Computed values

With r2SCAN meta-GGA, we obtain for Nb₃C (space group Pmmn) a density of states N(E) averaged over approximately EF ± 0.4 eV of 0.508 states/eV per atom.
With DFT (PBEsol), we obtain for the point defect La_{Zr} in scheelite zirconium orthogermanate (1 in 4) a computed maximum gap around the Fermi energy of 3.734 eV and a computed highest occupied to lowest unoccupied eigenvalue gap of 0.000 eV.
With HSE06 hybrid DFT, we obtain for ordered Mg₀.₂₅Cd₀.₅Zn₀.₂₅Te (space group P-42m) an a-axis length of 6.438 angstrom, a c of 6.417 angstrom, a density of 5.151 g/cm^3, a mean nearest-neighbor separation of 2.735 angstrom and a mean Te–neighbor distance (4 nearest neighbors) of 2.786 angstrom.
Calculations on Zn₆S₂SeTe₃ (space group Cm) with r2SCAN meta-GGA yield a computed maximum gap around the Fermi energy of 1.168 eV and a computed highest occupied to lowest unoccupied eigenvalue gap of 1.168 eV.
Calculations on the point defect As_{Te} (next to 3 Sc) in Sc₂GeSb₂Te₇ (space group P-3m1) (1 in 21) with HSE06 hybrid DFT (remark: doubtful: it includes the strain energy of another functional's geometry) yield an energy of substitution of 1.51 eV.
With r2SCAN meta-GGA, we obtain for the (100) surface plane of Ni₄ZnAl (space group C2/m) (3.8 Å film) a mean nearest-neighbor separation of 2.383 angstrom, a separation of the film's two opposite outermost atomic planes of 2.357 angstrom and a shortest interatomic contact of 2.357 angstrom.
Calculations on Pa₃P₄ (space group I-43d) with r2SCAN-L yield a density of states N(E) averaged over approximately EF ± 0.4 eV of 1.494 states/eV per atom.
With HSE06 hybrid DFT, we obtain for Ba₂VO₄ (space group I4/mmm) a maximum atom-resolved spin moment of 0.851 μ_B.